Simulation summary

[r2SCAN+rVV10] Pb3Se2Cl2 in C2/m: ΔEf = -0.9 eV/atom
[r2SCAN+U] Sr3Co2O6 in R-3c: calculated direct gap Eg^dir = 1.57 eV